DFT results

formula & symmetry & case & theory & remark & result \\
\hline
tetragonal Ir$_{2}$ScY & No. 123 & (102) surface, Ir termination above YSc & r2SCAN & - & outward displacement of the outermost Ir atoms relative to the slab centre -0.20 Å \\
rhombohedral ScLu$_{3}$O$_{6}$ & No. 148 & substitutional Cl impurity at the O site, 18f site at (0.03, 0.21, 0.4), most favorable growth conditions for the defect & r²SCAN with HSE06 band edges & - & ΔE$_{f}$(q = +1) with the Fermi energy at the VBM -2.89 eV; ΔE$_{f}$(q = 0) with the Fermi energy at the VBM 2.08 eV; ΔE$_{f}$(q = -1) with the Fermi energy at the VBM 7.77 eV \\
luzonite-type In$_{0.25}$Ga$_{0.75}$N & - & interstitial Ga, equilibrated with the crystal's decomposition phases & r²SCAN with HSE06 band edges & further charges may be stable & ΔH$_{f}$ (E$_{F}$ = E$_{VBM}$ + E$_{g}$/2) 3.46 eV \\
baddeleyite-type hafnium(IV) oxide & - & substitutional C impurity at the O site paired with a substitutional Si impurity at the Hf site & r2SCAN & - & E$_{bind}$ (C$_{O}^{••••}$ + Si$_{Hf}^{×}$ -> (C$_{O}$-Si$_{Hf}$)$^{••••}$, energy cost of separating the pair) 2.87 eV; E$_{bind}$ (C$_{O}^{•••}$ + Si$_{Hf}^{×}$ -> (C$_{O}$-Si$_{Hf}$)$^{•••}$, energy cost of separating the pair) 2.89 eV; E$_{bind}$ (C$_{O}^{••}$ + Si$_{Hf}^{×}$ -> (C$_{O}$-Si$_{Hf}$)$^{••}$, energy cost of separating the pair) 3.09 eV; E$_{bind}$ (C$_{O}$′′ + Si$_{Hf}^{×}$ -> (C$_{O}$-Si$_{Hf}$)′′, energy cost of separating the pair) 1.30 eV \\
tetragonal Ni$_{2}$CeSb$_{2}$ & No. 129 & neutral Sb vacancy, Wyckoff position 2b (0.75, 0.25, 0.5), in the Sb-rich limit & r2SCAN & - & unrelaxed formation energy E$_{f}$ 1.89 eV; net magnetic moment change Δμ 0.2 Bohr magnetons \\
monoclinic zirconium(IV) oxide & - & substitutional Al impurity at the Zr site paired with a substitutional Ca impurity at the Zr site & r2SCAN & the host may rearrange around Al_Zr–Ca_Zr(+1); a lower state of Al_Zr–Ca_Zr(+1) may be missing; the host may rearrange around Al_Zr–Ca_Zr(0) & transition level ε(+/0) measured from the VBM -0.31 eV \\
tetragonal SrK$_{2}$P$_{4}$O$_{12}$ & No. 82 & O vacancy, at (x, y, z) = (0.19, 0.75, 0.34), Wyckoff 8g & r²SCAN with HSE06 band edges & further charges may be stable & emission linewidth at 300 K for electron capture by the +2 charge state 1.06 eV \\
DyFe2Ge2 & I4/mmm & (101) surface, ending in half a plane of Dy over Fe & r2SCAN & 4f moments left out & sphere-integrated magnetic moment of the topmost iron atoms 2.62 Bohr magnetons \\
rhombohedral Sc$_{8}$C$_{4}$N & No. 166 & Si as a dilute alloying solute & r2SCAN & it replaces N; with a chemical potential of -4.0 eV for the replaced atom & solution enthalpy referenced to the pure solute element -0.27 eV \\
monoclinic trisilver tetroxide & No. 14 & (010) surface, O termination above Ag and O & r2SCAN & - & vacuum work function 6.5 eV \\
M-type lutetium orthotantalate & - & (010) surface, 2 O termination above Lu, from the bulk band edges & r2SCAN & - & electron affinity 3.4 eV \\
monoclinic niobium(IV) chloride & No. 12 & (20$\bar{1}$) surface, 3 Cl termination above Cl, from the bulk band edges & HSE06 & - & electron affinity 5.2 eV \\
zincblende boron nitride & - & interstitial Hf diffusion, +2 charge state & HSE06 & this method missed its lab check & barrier to long-range migration in 3D 3.95 eV \\
orthorhombic ordered In$_{0.5}$Ga$_{0.5}$N & No. 26 & substitutional Sn impurity at the In site & HSE06 & - & transition level ε(+/0) measured from the VBM 1.57 eV; transition level ε(+/0) measured down from the CBM 0.01 eV \\
hexagonal magnesium carbodiimide & No. 194 & substitutional Sc impurity at the Mg site, in the growth regime where the defect forms most readily & r²SCAN with HSE06 band edges & further charges may be stable & ΔE$_{f}$(q = +1) with the Fermi energy at the VBM -1.02 eV; ΔE$_{f}$(q = 0) with the Fermi energy at the VBM 2.79 eV; ΔE$_{f}$(q = -1) with the Fermi energy at the VBM 6.53 eV \\
rhombohedral potassium lanthanum sulfide & No. 166 & H in an interstitial position & HSE06 & - & transition level ε(+/−) measured from the VBM 2.30 eV; transition level ε(+/−) measured down from the CBM 1.19 eV \\
PbS & Cmcm & Pb vacancy & HSE06 & - & transition level ε(2+/0) measured from the VBM 0.59 eV; transition level ε(2+/0) measured down from the CBM 1.03 eV; transition level ε(0/2−) measured from the VBM 0.59 eV; transition level ε(0/2−) measured down from the CBM 1.02 eV \\
MgCdO2 & R-3m & N on O's site & r²SCAN with HSE06 band edges & - & spectral width of the emission at T = 300 K (h⁺ capture, initial q = -1) 0.49 eV \\
orthorhombic Ba$_{7}$TeSe$_{5}$ & No. 63 & (001) surface, Ba termination above Se, Ba and Se & r²SCAN+rVV10 & - & vacuum work function 2.3 eV \\
orthorhombic Au$_{2}$BaP$_{4}$ & No. 70 & substitutional C impurity at the P site & r²SCAN with HSE06 band edges & - & transition level ε(+/0) measured from the VBM 0.17 eV; transition level ε(+/0) measured down from the CBM 0.51 eV; transition level ε(0/−) measured from the VBM 0.58 eV; transition level ε(0/−) measured down from the CBM 0.11 eV \\
Nb2CP & P63/mmc & (0001) surface, ending in half a plane of P over Nb & r2SCAN & - & half the trace of the surface stress tensor (tensile positive) 3.9 N/m \\
monoclinic Bi$_{3}$PS$_{3}$ & No. 11 & (10$\bar{1}$) surface, S termination above S and Bi & r²SCAN+rVV10 & - & outward displacement of the outermost S atoms relative to the slab centre -0.03 Å \\
elemental silicon & - & interstitial B diffusion, -1 charge state & CCSD(T) embedded in RPA+ & HSE06's gap at that k-point is only 0.35 eV in one structure, and the RPA is unsure at small gaps; The program warned of excitonic_instability and gap_may_close; The program warned of embedding_orbital_count_uncertain, excitonic_instability and gap_may_close & barrier to long-range migration in 3D 0.57 eV \\
zinc monoxide & - & substitutional Mg impurity at the Zn site paired with the Zn vacancy & HSE06 & - & E$_{bind}$ (Mg$_{Zn}^{×}$ + V$_{Zn}^{•}$ -> (Mg$_{Zn}$-V$_{Zn}$)$^{•}$, energy cost of separating the pair) -0.01 eV; E$_{bind}$ (Mg$_{Zn}^{×}$ + V$_{Zn}^{×}$ -> (Mg$_{Zn}$-V$_{Zn}$)$^{×}$, energy cost of separating the pair) -0.01 eV; E$_{bind}$ (Mg$_{Zn}^{×}$ + V$_{Zn}$′ -> (Mg$_{Zn}$-V$_{Zn}$)′, energy cost of separating the pair) -0.01 eV; E$_{bind}$ (Mg$_{Zn}^{×}$ + V$_{Zn}$′′ -> (Mg$_{Zn}$-V$_{Zn}$)′′, energy cost of separating the pair) 0.00 eV \\
orthorhombic Cu$_{2}$SrO$_{3}$ & No. 65 & (001) surface, half a plane of Sr termination above Cu$_{2}$O$_{3}$ & r2SCAN & - & E$_{surf}$ 0.8 J m⁻² \\
tetragonal InPd$_{2}$Hf$_{2}$Sb & No. 122 & (101) surface, HfSb termination above Pd, from the bulk band edges & HSE06 & - & electron affinity 3.7 eV \\
monoclinic GaPoBr & No. 14 & Po vacancy & HSE06 & - & transition level ε(2+/0) measured from the VBM 0.72 eV; transition level ε(2+/0) measured down from the CBM 1.47 eV \\
ThCr2Si2-type Ni$_{2}$PrAs$_{2}$ & No. 139 & (001) surface, half a plane of Pr termination above As & r2SCAN & - & outward displacement of the outermost Pr atoms relative to the slab centre -0.39 Å \\
half-Heusler BiPdYb & - & (111) surface, Bi termination above Pd & r²SCAN+rVV10 & - & vacuum work function 4.8 eV \\
orthorhombic VBiCa$_{2}$O$_{6}$ & No. 36 & substitutional F impurity at the O site, 8b site (0.15, 0.5, 0.75), under growth conditions most favorable to the defect & r²SCAN with HSE06 band edges & further charges may be stable & ΔE$_{f}$(q = +1) with the Fermi energy at the VBM -1.56 eV; ΔE$_{f}$(q = 0) with the Fermi energy at the VBM 1.41 eV \\
tetragonal germanium disulphide & No. 137 & substitutional Al impurity at the Ge site, in the growth regime where the defect forms most readily & r²SCAN+rVV10 with HSE06 band edges & further charges may be stable & ΔH$_{f}$ (E$_{F}$ = E$_{VBM}$ + E$_{g}$/2) 0.34 eV \\
rutile titanium(IV) oxide & - & substitutional Al impurity at the Ti site paired with a substitutional Mg impurity at the Ti site & HSE06 & sensitive to the host's soft mode; the host may rearrange around Al_Ti–Mg_Ti(+1) & transition level ε(+/0) measured from the VBM 0.31 eV; transition level ε(+/0) measured down from the CBM 3.07 eV \\